{"formula": "B_Ta substitutional defect in amorphous Ta39Al14N47", "case": "unweighted average over sites", "xc": "r2SCAN", "remark": "a learned potential made the glass", "Bader charge of B [e]": 1.17, "Bader volume of B [Å³]": 6.0, "magnetic moment of B [μB]": 0, "distance from B to its nearest atom [Å]": 1.49}
{"formula": "VSi2", "sg": "P6222, no. 180", "case": "B(i) diffusion, highest saddle point along the three-dimensional migration path, B adjacent to 3 Si and 3 V", "xc": "r2SCAN", "Bader charge of B [e]": -1.40, "Bader volume of B [Å³]": 10.3}